Q: What does HSE give for orthorhombic AcInO₃ (Pnma, no. 62)?
A: The calculated smallest valence-to-conduction band separation at the same k-point is 3.96 eV and the mass density is 8.84 g/cm³.

Task: estimate the HSE result for rhombohedral CeThO₄ (R3̄m, no. 166).
Answer: calculated smallest valence-to-conduction band separation at the same k-point 3.61 eV

Task: estimate the HSE result for LaMoN3 (C2/c).
Answer: calculated smallest valence-to-conduction band separation at the same k-point 3.10 eV and calculated fundamental gap including spin–orbit effects 3.08 eV

Task: estimate the HSE result for monoclinic BaAcSiO₃N (P2₁/c, no. 14).
Answer: calculated smallest valence-to-conduction band separation at the same k-point 4.21 eV